Computed values

| Crystal | Symmetry | Functional | Result |
|---|---|---|---|
| MgAl2Se4 | R-3m | DFT-r2SCAN | electronic permittivity by r2SCAN 5.12 |
| Sc$_3$RhO$_6$ | R3 | r²SCAN+rVV10 | calculated band gap 2.29 eV |